DFT results

[r²SCAN+rVV10] As2SiTe4(100) slab (space group #84): specific surface energy = 0.24 J/m²